First-principles data

strained cells' stresses (r2SCAN+rVV10) gives KZn4P3 (R-3m) a longitudinal modulus, as AMSET was given it of 108 GPa. strained cells' stresses (r2SCAN+rVV10) gives CuHg2AlTe4 (I-4) (temperature: 900, bands: hse06, carriers: holes, doping: 19) a longitudinal modulus, as AMSET was given it of 76 GPa. strained cells' stresses (r2SCAN) predicts that TiNb3O6 (R-3) has a longitudinal modulus, as AMSET was given it of 270 GPa. strained cells' stresses (r2SCAN) gives BeZnSi2As4 (I-4) a longitudinal modulus, as AMSET was given it of 154 GPa. strained cells' stresses (r2SCAN) predicts that ordered In0.75Ga0.25P (P-43m) has a longitudinal modulus, as AMSET was given it of 116 GPa. strained cells' stresses (r2SCAN+rVV10) predicts that AgCd2AlS4 (Pmn21) (temperature: 600, bands: hse06, carriers: holes, doping: 19) has a longitudinal modulus, as AMSET was given it of 90 GPa. strained cells' stresses (r2SCAN+rVV10) predicts that Ag3CuIn4Te8 (P-4) has a longitudinal modulus, as AMSET was given it of 67 GPa. strained cells' stresses (r2SCAN+rVV10) gives Mg3HgS4 (P-43m) a longitudinal modulus, as AMSET was given it of 86 GPa. strained cells' stresses (r2SCAN+U) gives hexagonal perovskite BaNiO3 a longitudinal modulus, as AMSET was given it of 138 GPa. strained cells' stresses (r2SCAN+rVV10) gives Ga4GeSb2S (I-42m) a longitudinal modulus, as AMSET was given it of 104 GPa. strained cells' stresses (r2SCAN) gives HgZn2Te3 (Cc) a longitudinal modulus, as AMSET was given it of 74 GPa. strained cells' stresses (r2SCAN+rVV10) gives ordered W0.875Mo0.125Se2 (P-6m2) a longitudinal modulus, as AMSET was given it of 102 GPa.